Computed values

formula & symmetry & system & theory & remark & largest spin moment on one atom [μB] & lab value \\
\hline
BaSrLaRuO₆ & R3, no. 146 & uniaxial strain ∥ [112̄0]: -1.5% & rev-vdW-DF2 & not the ground state & 1.950 & - \\
FeTe & P6₃/mmc, no. 194 & - & DFT (r2SCAN) & - & 2.888 & FeTe (P4/nmm): ordered moment 2 μB (for Fe) \\
MnS₂ & R3̄m, no. 166 & - & r2SCAN+rVV10 & - & 3.107 & MnS2 (pyrite, Pa-3): ordered moment 5 μB (for Mn) \\
Sr₂LaFeO₆ & Fm3̄m, no. 225 & lattice parameters set to Ba₂LaFeO₆ values & DFT (r2SCAN) & - & 2.612 & - \\